Q: What does PBE0-D3(BJ)//ωB97X-D3(BJ) give for gaseous AlF2(NH2) (name: amidodifluoroaluminium) (remark: not checked against measurements)?
A: The IE_ad is 10.10 eV, the electron affinity (adiabatic) is 0.41 eV and the VDE of the anion is 1.39 eV.

Task: estimate the r2SCAN-D4//ωB97X-D3(BJ) result for gaseous HfO2 (name: hafnium dioxide).
Answer: IE_ad 8.91 eV

Q: What does PBE0-D3(BJ)//ωB97X-D3(BJ) give for gaseous RuOCl (name: chlorooxoruthenium) (remark: not checked against measurements; a ground state's spin is unsure)?
A: The IE_ad is 9.22 eV, the EA_v is 1.94 eV and the electron affinity (adiabatic) is 2.44 eV.

Task: estimate the CCSD(T)//ωB97X-D3(BJ) result for gaseous TiCl2Br2 (name: dibromodichlorotitanium) (remark: not checked against measurements).
Answer: IE_ad 10.53 eV

Task: estimate the B2GP-PLYP-D3(BJ)//ωB97X-D3(BJ) result for gaseous SiHCl2 (name: dichlorosilyl radical).
Answer: IE_ad 7.76 eV and electron affinity (adiabatic) 2.25 eV

Q: What does r2SCAN-D4//ωB97X-D3(BJ) give for gaseous ReS2 (name: rhenium disulfide) (remark: not checked against measurements; a ground state's spin is unsure)?
A: The IE_ad is 8.38 eV.

Task: estimate the CCSD(T)//ωB97X-D3(BJ) result for gaseous GaCl2I (name: dichloroiodogallium) (remark: not checked against measurements).
Answer: IE_ad 9.86 eV and electron affinity (adiabatic) 1.95 eV

Q: What does CCSD(T)//ωB97X-D3(BJ) give for gaseous SiOCl (name: chlorooxosilicon)?
A: The IE_ad is 9.25 eV.

Task: estimate the ωB97M-V//ωB97X-D3(BJ) result for gaseous ReO3Me (name: methyltrioxorhenium) (remark: not checked against measurements).
Answer: adiabatic ionization energy (rearranged cation) 10.22 eV, EA_v 1.14 eV and electron affinity (adiabatic) 1.46 eV

Q: What does ωB97M-V//ωB97X-D3(BJ) give for gaseous CrO2I2 (name: diiododioxochromium) (remark: not checked against measurements; unsure, as CCSD(T) disagrees; the double hybrid and the other functionals disagree)?
A: The adiabatic ionization energy (rearranged cation) is 9.39 eV and the electron affinity (adiabatic) is 4.30 eV.

Task: estimate the B2GP-PLYP-D3(BJ)//ωB97X-D3(BJ) result for gaseous AsCl2(OEt) (name: dichloro(ethoxy)arsine) (remark: not checked against measurements; the ion is at best metastable).
Answer: IE_ad 9.81 eV

Task: estimate the ωB97M-V//ωB97X-D3(BJ) result for gaseous WBr3 (name: tungsten tribromide) (remark: not checked against measurements; a ground state's spin is unsure).
Answer: IE_ad 8.10 eV

Q: What does ωB97M-V//ωB97X-D3(BJ) give for gaseous AlH2(thf) (name: dihydrido(tetrahydrofuran)aluminium) (remark: not checked against measurements)?
A: The IE_ad is 4.86 eV.

Task: estimate the ωB97M-V//ωB97X-D3(BJ) result for gaseous ReI5 (name: rhenium pentaiodide) (remark: not checked against measurements; a ground state's spin is unsure).
Answer: adiabatic ionization energy (rearranged cation) 8.31 eV

Q: What does ωB97M-V//ωB97X-D3(BJ) give for gaseous SiCl2(OCH2CF3) (name: dichloro(2,2,2-trifluoroethoxo)silicon) (remark: not checked against measurements)?
A: The adiabatic ionization energy (rearranged cation) is 6.55 eV.

Q: What does r2SCAN-D4//ωB97X-D3(BJ) give for gaseous ZrCl3Br (name: bromotrichlorozirconium) (remark: not checked against measurements)?
A: The IE_ad is 10.63 eV, the EA_v is 0.99 eV, the electron affinity (adiabatic) is 1.56 eV and the VDE of the anion is 2.08 eV.

Q: What does ωB97M-V//ωB97X-D3(BJ) give for gaseous RuF(CO)2 (name: dicarbonylfluororuthenium) (remark: not checked against measurements; a ground state's spin is unsure)?
A: The IE_ad is 8.96 eV.

Task: estimate the CCSD(T)//ωB97X-D3(BJ) result for gaseous ZrCl2I (name: dichloroiodozirconium) (remark: not checked against measurements).
Answer: IE_ad 7.70 eV

Task: estimate the ωB97M-V//ωB97X-D3(BJ) result for gaseous Mo(allyl)3 (name: tris(allyl)molybdenum) (remark: not checked against measurements; a ground state's spin is unsure).
Answer: IE_ad 6.38 eV

Q: What does ωB97M-V//ωB97X-D3(BJ) give for gaseous Ru(CO)2 (name: dicarbonylruthenium) (remark: not checked against measurements; unsure, as CCSD(T) disagrees)?
A: The IE_ad is 7.21 eV.

Q: What does ωB97M-V//ωB97X-D3(BJ) give for gaseous In(NiPr2) (name: (diisopropylamido)indium) (remark: not checked against measurements)?
A: The IE_ad is 6.66 eV.

Task: estimate the CCSD(T)//ωB97X-D3(BJ) result for gaseous AlI2 (name: aluminium diiodide).
Answer: IE_ad 7.15 eV

Task: estimate the CCSD(T)//ωB97X-D3(BJ) result for gaseous ZnEtI (name: ethyliodozinc) (remark: not checked against measurements).
Answer: IE_ad 9.17 eV and electron affinity (adiabatic) 0.40 eV

Task: estimate the ωB97M-V//ωB97X-D3(BJ) result for gaseous ScCl2(OH2) (name: aquadichloroscandium) (remark: not checked against measurements).
Answer: IE_ad 6.36 eV